r2SCAN+rVV10 run on La5Ni2Ir3 [Immm, orthorhombic], wavelength: 2000, thickness: 10 finished: metric chroma (C*) = 1, flat-surface solar absorptance = 43 %, daylight transmission through a film of thickness 10 nm = 20 %, energy width of the hyperbolic regime = 0.00 eV